compound, space group, case, theory, remark, DFT-HSE06 adsorption energy of atomic sulfur [eV]
Cu5Al, P-62m, (0001) surface, the study of adsorption in HSE06 (starting from r²SCAN's structures), -, -1.159
chalcopyrite BeSnAs2, I-42d, (110) surface, the study of adsorption in HSE06 (starting from r²SCAN's structures), -, -0.10
Cu7Ag, Fm-3m, (111) surface, the study of adsorption in HSE06 (starting from r²SCAN's structures), on one of two sides that nearly tie, -1.142